DFT results

When a free pair of neutral tin and antimony atoms (classical trajectories on the repulsive branch of the lowest potential curve found, at the stated c.m. energy) is calculated with scalar-relativistic Hartree-Fock (remark: not checked against measurements), the transport cross-section σ_tr at E = 100 eV is 5.62 Å², the transport cross-section σ_tr at E = 300 eV is 3.67 Å², the transport cross-section σ_tr at E = 1000 eV is 2.09 Å² and the transport cross-section σ_tr at E = 3000 eV is 1.12 Å².